DFT results

Task: estimate the r2SCAN+rVV10//rev-vdW-DF2 result for the reaction MoO2Cl2* + H* → MoO2Cl* + HCl* on Mo/Si-terminated tetragonal MoSi2(110) (remark: this method puts whole depositions too far uphill).
Answer: reaction energy with each species adsorbed separately 1.31 eV

Task: estimate the vdW-DF2 result for SiMe3(NH2) adsorbed on bare Cu(111) (coverage 1.14 per nm², intact) (remark: the same calculation in r2SCAN+rVV10 missed its lab check).
Answer: ΔE_ads (negative means binding) -0.61 eV